{"compound": "c-boron nitride", "system": "complex of Be at the B position and Si at the B position (Be_B–Si_B), charge 0, Cs symmetry", "method": "PBEsol at r2SCAN's lattice", "average Si–N bond length over 4 bonds to the defect Si [angstrom]": 1.686, "average Be–N bond length over 4 bonds to the defect Be [angstrom]": 1.646}